First-principles data

Task: estimate the DFT-r2SCAN result for heavily sulfur-doped SnO₂ (P42/mnm) with 1.04% oxygen-site substitution (5.7×10²⁰ cm⁻³) (periodic neutral doping, host r2SCAN lattice, single mirror plane at the site, without spin-orbit coupling) (remark: not checked against measurements; another form is close in energy, and other methods may prefer it).
Answer: ΔE_VBM (doped minus undoped, host cores aligned) -0.049 eV, band-unfolding weight of the VBM state 85 %, fraction of the valence band edge state on sulfur 2.6 %, dopant-induced CB edge shift (host-core reference) 0.054 eV, CBM spectral weight 99 % and proportion of the CBM wavefunction residing on S 0.8 %

Task: estimate the PBE0-D3(BJ)//ωB97X-D3(BJ) result for the exit-channel complex of the gas-phase TaCl₅ + GeH₃ → TaCl₄ + GeH₃Cl abstraction (spin doublet) (remark: not checked against measurements; strong spin-orbit coupling is left out).
Answer: ΔH(298 K) relative to separated reactants -81.6 kJ mol⁻¹

Q: What does binary-encounter-Bethe (BEB) theory on G0W0 levels//ωB97X-D3(BJ) give for gaseous WCl5(NCO) (name: pentachloro(isocyanato)tungsten) (remark: not checked against measurements)?
A: The rate coefficient for ionization by electron impact (Maxwell–Boltzmann distribution, k_BT_e = 2 eV) is 4.6e-16 m³/s, the rate coefficient for ionization by electron impact (Maxwell–Boltzmann distribution, k_BT_e = 3 eV) is 4.5e-15 m³/s, the rate coefficient for ionization by electron impact (Maxwell–Boltzmann distribution, k_BT_e = 5 eV) is 3.3e-14 m³/s and the rate coefficient for ionization by electron impact (Maxwell–Boltzmann distribution, k_BT_e = 10 eV) is 1.8e-13 m³/s.

Task: estimate the PBEsol on HSE06 geometries result for the V_Hf–Si_Hf center in zircon-type hafnium orthosilicate (charge -1, spin 1/2, about C1 symmetry, nucleus: Hf with 8 O at 1.98 to 2.36 Å, 2.36 Å from the atom with the most spin).
Answer: integrated spin magnetization in the atom's Voronoi volume -0.007 electrons

Task: estimate the LAK on r2SCAN geometries result for an O atom (bonded to 3 Ga at 1.82 to 2.12 Å) in amorphous In-Ga mixed oxide with a molar In-to-Ga ratio of 1:5 (defect-free quenched configuration #3) (remark: such values missed their lab check; a learned potential made the glass; the sign means little, as η is near 1).
Answer: ¹⁷O quadrupole coupling constant (C_Q) 4.89 MHz

Task: estimate the HSE06-D3(BJ)//r2SCAN+rVV10 result for the etch step *AsH2 + *AsH → *As + AsH3(g) (AsH3 forming from AsH2 and a neighbouring AsH; once the site has reacted with 3 HBr) on clean GaAs(110) surface (1.35 nm² surface cell) (remark: its k-points omit Γ, so the gap may be too wide; the product's form varies between like surfaces).
Answer: calculated HOMO–LUMO gap of the thin slab after the step (including surface states, any gaseous product removed) 1.98 eV, vacuum-referenced energy of the slab's highest occupied state after reaction and desorption of any volatile product -6.28 eV and lowest unoccupied eigenvalue of the reacted slab, referenced to the vacuum level, with no gas-phase products present -4.30 eV

Task: estimate the DFT-HSE06 result for the S_C–Mg_Si center in 4H-silicon carbide (P6₃mc, #186) (lowest-energy structure taken separately for each charge) (remark: not checked against measurements).
Answer: Ω_rel for q = +1 with E_F at the valence-band maximum 15.3 Å3, defect relaxation volume in charge state +1 at E_F = E_CBM 15.7 Å3, ∂E^f/∂ε_biax, (001) plane, tensile ε > 0, q = +1, E_F = VBM -500 meV/%, lowest slope of formation energy vs. tensile strain among defect orientations, uniaxial stress along [100], charge +1, Fermi level at the valence band maximum -233 meV/% and formation energy change per unit tensile strain under [100] uniaxial stress, highest value over orientations, q = +1, E_F at the valence band maximum -180 meV/%

Q: What does harmonic transition-state theory on r2SCAN+rVV10//rev-vdW-DF2 give for the reaction TaCp2* → Ta(Cp)* + (Cp)* on N-terminated ε-TaN(10-11) (remark: the same calculation in rev-vdW-DF2 missed its lab check on barriers; only an estimate, as no saddle converged)?
A: The log10 k_fwd (s⁻¹) at 200 °C is 2.5, the log10 k_fwd (s⁻¹) at 300 °C is 4.3, the log10 k_fwd (s⁻¹) at 400 °C is 5.7 and the log10 of the reverse rate constant in s⁻¹ at 300 °C, per site at unit coverages is 0.6.

Task: estimate the DD-PBE0 on r2SCAN+rVV10 geometries result for perovskite-phase BaZrO₃ with 1 barium substituted for zirconium and 1 oxygen vacancy for every 8 formula units (most stable arrangement identified, P1 cell fully relaxed at 0 GPa) (remark: not checked against measurements).
Answer: calculated E_gap 4.88 eV

Q: What does ωB97M-V//ωB97X-D3(BJ) give for gaseous V(NtBu)Br3 (name: tribromo(tert-butylimido)vanadium)?
A: The Br 4p contribution to the hole orbital after ionisation without geometry relaxation is 65 %, the N 2p contribution to the hole orbital after ionisation without geometry relaxation is 22 %, the V 3d contribution to the hole orbital after ionisation without geometry relaxation is 6 %, the C 2p contribution to the hole orbital after ionisation without geometry relaxation is 6 % and the rms radius of the hole orbital for vertical ionization is 2.3 angstrom.

Task: estimate the PBEsol ΔSCF on r2SCAN+rVV10 geometries result for a C atom (in C7H11NZr; bonded to H, 2 C and Zr; one of 5 alike) of the adsorbed product of the step O-H* + O-Zr(C5H5)(NMe2)2* → (O)2Zr(C5H5)(NMe2)* + HNMe2 (earlier: ZrCp(NMe2)3 binds at O-H and loses NMe2 as HNMe2) on hydroxylated α-Al2O3(0001), with 15.3 bridging OH per nm² (coverage 0.73 per nm²) (remark: its lab check passed, but had no case like this; the product may have lower forms).
Answer: C 1s BE (vs. E_vac of the adsorbate-free surface, one-point calibration to experiment) 288.52 eV

Q: What does LAK on r2SCAN geometries give for a Zn atom (bonded to 4 O; 3.97 Å from the defect) at an O vacancy holding one H (charge +1; as H on metal; the missing O was bonded to 4 Zn; nearest metals Zn at 1.8 Å, Zn at 1.8 Å, Zn at 2.0 Å, Zn at 2.4 Å and Zn at 3.1 Å) in amorphous In-Zn oxide (In:Zn = 1:2) (remark: such values missed their lab check; a learned potential made the glass)?
A: The ⁶⁷Zn quadrupolar coupling constant C_Q is 16.7 MHz.

Q: What does r2SCAN on HSE06 geometries give for an Al_Y center in bixbyite yttria (charge +2, spin 1, on the Y site with 6 O at a mean 2.28 Å, about C2 symmetry, nucleus: O with 1 Al at 1.85 Å and 3 Y at 2.43 to 2.66 Å, 2.81 Å from the atom with the most spin, mean of 2 alike)?
A: The ¹⁷O C_Q is -1.74 MHz and the integrated spin magnetization in the atom's Voronoi volume is 0.132 electrons.

Task: estimate the RPBE//r2SCAN+rVV10 result for the reaction Cl(g) → Cl(surface) on palladium (111) surface, bare before adsorption, with 11.4 × 10¹⁴ Cl atoms/cm² adsorbed (0.79 nm² surface cell) (remark: r2SCAN+rVV10 missed its lab check; a rebuilt layer, which a real surface needn't reach; its electronic state is in doubt; r2SCAN+rVV10's magnetism here may be an artefact).
Answer: mean energy change of the reaction on going from zero to this coverage -2.10 eV

Task: estimate the TASK result for an O vacancy with added NH near the interface of Al2O3 on Si(001) (0.2 Å into the amorphous Al2O3 from interface 1, the upper (001) face of Si against Al2O3) (remark: one site in one model; one charge is only metastable; the passivant doesn't stay bonded at the defect; its rebonding leaves an atom further out short of a bond; the same calculation in HSE06 missed its lab check).
Answer: ε(0/-1) − E_VBM, Si 1.19 eV, ε(0/-2) − E_VBM, Si 1.25 eV and ε(-1/-2) − E_VBM, Si 1.31 eV

Task: estimate the RPBE ΔSCF on r2SCAN+rVV10 geometries result for a surface Ti atom (bonded to 8 Si, and to Br of the adsorbate; 0.1 Å above the adsorbate-free surface's top heavy atom; one of 2 alike) beside reacted SiBr4 (split into Br2Si (on Si and Ti) and 2 × Br (on Ti)) on bare C54-phase TiSi₂(001) (adsorption density 0.64 nm⁻²) (remark: its lab check passed, but had no case like this; the thin slab distorts; the surface is metastable, as it has a lower form; its calibration, in a metal, may not carry over; other products may be lower).
Answer: Ti 2p3/2 core-level binding energy relative to E_F (calibrated against one experimental peak) 454.11 eV

Q: What does r2SCAN ΔSCF on r2SCAN+rVV10 geometries give for a C atom (bonded to 2 H, O and C; one of 4 alike) of intact adsorbed Si(OEt)4 on clean NiSi(010) (Pnma setting, b the shortest axis) (adsorption density 0.44 nm⁻²) (remark: its lab check passed, but had no case like this; the thin slab distorts; the surface is metastable, as it has a lower form)?
A: The C 1s core-level binding energy relative to E_F (calibrated against one experimental peak) is 287.35 eV.

Task: estimate the r2SCAN molecular dynamics result for one impact of a neutral 75 eV Ar atom on Si(100)-(2×1) surface with all dimers doubly occupied by F (one per dimer atom) (impact along the surface normal, aimed at 0.1 Å from the centre of the broadest gap between the top-lying atoms, b = 1.89 Å relative to Si 1.2 Å below the top and b = 0.15 Å relative to Si 2.5 Å below the top, slab at 0 K, depths from the host's highest atom, sign negative above it) (remark: one trajectory, not a mean).
Answer: distance between the projectile and the closest atom at time 504.9 fs 2.70 angstrom

Q: What does rev-vdW-DF2 give for the band of the symmetric Mo-C stretch of CH3 bonded to three Mo (one mode per cell) at the reacting site after the step OMe* → O* + CH3* (earlier: OMe is adsorbed alone) on clean (110) surface of molybdenum (cell area 1.1 nm²) (remark: such values missed their lab check in r2SCAN+rVV10; the product may have lower forms)?
A: The ω_harm is 405 1/cm.

Task: estimate the HSE06-D3(BJ)//r2SCAN+rVV10 result for the reaction C2H2(g) → C2H2* (addition to dangling bonds; one C atom bonds to the bare site) at a bare C atom on otherwise H-covered diamond(110) (a neighbouring C bears H, 1.07 nm² cell) (remark: its k-points omit Γ, so the gap may be too wide).
Answer: calculated thin-slab band gap including surface states before the reaction 3.05 eV, E_HOMO (slab, vs. vacuum, before reaction) -4.00 eV, lowest unoccupied eigenvalue of the slab prior to the step (E_vac = 0) -0.96 eV, calculated thin-slab E_g at the TS including surface states 2.25 eV and calculated band gap E_g of the thin slab with its surface states in the product-adsorbed configuration 2.64 eV

Task: estimate the DFT-PBEsol result for interstitial F at the MoSi₂(110)/TaN(0001) coincidence interface (tetragonal MoSi₂, N-terminated WC-type TaN) (A = 0.71 nm² per solute, coincidence lattice of 4:9 surface meshes, azimuthal rotation 0.1°, TaN strained by 2.8% and 2.5%) (remark: not checked against measurements; an idealized interface, with no sites tried inside the TaN).
Answer: ΔE_seg for the preferred segregation site, vs an interstitial site in bulk MoSi₂ (<0 = bound) -4.92 eV

Task: estimate the rev-vdW-DF2 result for the band of the Si-N stretch of NH2 bonded to Si (mixed with the motion of the slab's own bonds; the higher in wavenumber of 2 such; 2 modes per cell) at the reacting site after the step Ru(chd)(CO)3 → Ru(chd)(CO)2* + CO (chd = 1,3-cyclohexadiene) on β-Si₃N₄(0001) (NH₂: 6.0 nm⁻², NH: 6.0 nm⁻²) (cell area 1.5 nm²) (remark: such values missed their lab check in r2SCAN+rVV10; the product may have lower forms).
Answer: harmonic band position averaged over modes with intensities as weights 841 1/cm

Q: What does ωB97M-V//ωB97X-D3(BJ) give for the reactant complex of the gas-phase protolysis NiCl2 + PH3 → Ni(PH2)Cl + HCl (triplet) (remark: not checked against measurements)?
A: The ΔH(298 K) relative to separated reactants is -79.8 kJ mol⁻¹.

Q: What does LAK on r2SCAN geometries give for a Ga atom (bonded to 4 O; 3.27 Å from the defect) at an O vacancy holding two H (charge 0; as two H on metals; the missing O was bonded to 1 Ga and 3 Zn; nearest metals Ga at 1.8 Å, Zn at 2.0 Å, Zn at 2.7 Å, Zn at 2.8 Å and Zn at 3.1 Å) in amorphous Ga-Zn mixed oxide with a molar Ga-to-Zn ratio of 1:5 (remark: such values missed their lab check; a learned potential made the glass)?
A: The ⁷¹Ga quadrupolar coupling constant C_Q is -17.6 MHz.

Task: estimate the TASK result for an N vacancy plus H close to the interface between Al₂O₃ and the (0001) face of GaN (1.5 Å into the GaN from its (0001) gallium-face interface with Al₂O₃ (interface 1)) (remark: one site in one model; one charge is only metastable; includes a wider rearrangement of the stack; its depth differs with its charge; the same calculation in HSE06 missed its lab check).
Answer: (0/-1) charge transition level above the VBM of GaN 3.22 eV

Q: What does DFT-PBEsol give for diffusion of the interstitial H along the Σ11 (113)[1-10] symmetric tilt grain boundary in fluorite NiSi2 (remark: not checked against measurements)?
A: The migration energy barrier in the [1-10] direction is 0.60 eV, the migration energy barrier in the [33-2] direction is 0.94 eV, the lowest-direction migration energy relative to bulk is 0.19 eV and the migration barrier in the easiest direction minus the bulk's, plus the segregation energy is -0.82 eV.

Q: What does r2SCAN+rVV10 give for a top Ga atom (originally bonded to 6 F) carrying 3 C2H5 (the surface has 3 F fewer) on hexacoordinate site on the (01-12) face of GaF₃ (2.01 nm² surface cell) (remark: a state may be metastable)?
A: The Bader charge on Ga is 1.39 e, the net Bader charge of all ligands is -0.80 e, the outward displacement Δz of the gallium atom is 2.68 angstrom, the minimum bond length of the Ga atom to the surface is 2.01 angstrom and the N_b(Ga–surface), remaining is 1.

Q: What does RPBE//rev-vdW-DF2 give for the reaction N2H4* → 2 NH2* on Ru(0001) precovered with 1.9 chd per nm² (1.59 nm² cell, chd: 1,3-cyclohexadiene) (remark: not checked against measurements)?
A: The ΔE_r (each adsorbed species calculated separately) is -1.80 eV.

Q: What does RPBE give for a lone Zn adatom at an A-type step edge on the Zn(0001) surface (remark: the same calculation in r2SCAN+rVV10 missed its lab check on barriers)?
A: The diffusion barrier for hopping along the lower step edge is 0.139 eV, the hopping barrier for interlayer transport down the step, measured from the upper-edge site is 0.039 eV and the activation energy for step descent via the exchange mechanism, starting at the upper edge is 0.169 eV.

Q: What does optB88-vdW on rev-vdW-DF2 geometries give for an ordered monolayer of the amine C6H7N (R-NH2 → RNH2*, R = phenyl) on (111) face of bare iridium (areal density 4.49 nm⁻², 2-molecule supercell) (remark: not checked against measurements; noisy by about 0.05 eV)?
A: The work function of the bare surface is 5.77 eV.

Q: What does CCSD(T) with measured sublimation enthalpies and rev-vdW-DF2's formation energy of the solid give for the reaction Mo(C6H6)2(g) + 4 SiH3Cl(g) → MoSi2(s) + C6H6(g) + 2 SiCl2(g) + 3 C2H2(g) + 6 H2(g)?
A: The reaction enthalpy ΔH at T = 298 K is 5.57 eV.

Q: What does RPBE give for S substituting for Cu at the Σ5 (310)[001] symmetric tilt grain boundary in θ-CuAl2 (1.1 at/nm² of solute) (remark: not checked against measurements; may include another fault beside the boundary)?
A: The segregation energy at the most favourable site relative to the corresponding bulk CuAl₂ site, negative if bound is -0.66 eV.